Calculated properties

[HSE06 hybrid DFT] MgYPt2 (No. 123): θD from elastic constants = 253.0 K
[GGA-PBEsol] In2AlNAs2 (No. 156): θD from elastic constants = 278.6 K
[HISS+SOC] CsSiS3 (No. 2): θD from elastic constants = 227.8 K
[BEEF-vdW] Zn3STe2 (No. 44): θD from elastic constants = 241.7 K
[HSEsol] Y2SiS (No. 166): θD from elastic constants = 384.1 K
[HSE06 hybrid DFT] Sr3AsIBr2 (P4/mmm): θD from elastic constants = 213.7 K
[GGA-PBEsol] NbV2Mo (F-43m): θD from elastic constants = 296.9 K
[GGA-PBEsol] La3Y2LuSb3P3 (No. 8): θD from elastic constants = 276.8 K
[PET-OMat-S (machine-learned potential)] ordered Sn0.6Ge0.4 (No. 44): θD from elastic constants = 224.7 K
[HSEsol+SOC] SrCaZnTeO6 (No. 8): θD from elastic constants = 371.9 K
[GGA-PBEsol] Ca2HfZrAs4 (No. 10): θD from elastic constants = 333.8 K
[GGA-PBEsol] MgHgZn2Se4 (R3m): θD from elastic constants = 211.5 K
[GGA-PBEsol] Sc2VZn (P4/mmm) (remark: not the ground state; doubtful): θD from elastic constants = 376.9 K
[GGA-PBEsol] KTlPb2Cl6 (No. 146): θD from elastic constants = 118.2 K
[GGA-PBEsol] SrBe2PAs (No. 107): θD from elastic constants = 389.2 K
[BEEF-vdW] In5SnBiSb2Te (No. 1): θD from elastic constants = 160.5 K
[GGA-PBEsol] RbCdAsBr3Cl3 (P1): θD from elastic constants = 128.6 K
[GGA-PBEsol] La2VNiO6 (No. 148) (remark: not the ground state): θD from elastic constants = 419.1 K
[GGA-PBEsol] ZrMoSi4C6 (Pmm2): θD from elastic constants = 446.7 K
[GGA-PBEsol] Mo2RuCu (No. 99): θD from elastic constants = 340.8 K
[DFT-LDA] PtAlSn (No. 216): θD from elastic constants = 245.4 K
[GGA-PBEsol] VAu3 (No. 123) (remark: not the ground state; doubtful): θD from elastic constants = 220.2 K
[PET-MAD-S 1.6 (machine-learned potential)] Al5PAs4 (Imm2): θD from elastic constants = 406.1 K
[GGA-PBEsol] MgCd2STe2 (No. 156): θD from elastic constants = 185.1 K